Simulation summary

Ti4CSb2 in I4/mmm, (001) surface, 21.0 Å film by HSE06 (remark: doubtful: it includes the strain energy of another functional's geometry) → surface energy σ 0.66 J/m2
Ti2Rh3 in I4/mmm, (001) surface, 22.4 Å film by PBEsol → surface energy σ 1.88 J/m2